tetragonal Fe2Ga intermetallic (I4/mcm); PBE; enthalpy of formation: 0.11 eV/atom
Rb2Ge2O3 (R-3m); r2SCAN+rVV10; enthalpy of formation: -1.60 eV/atom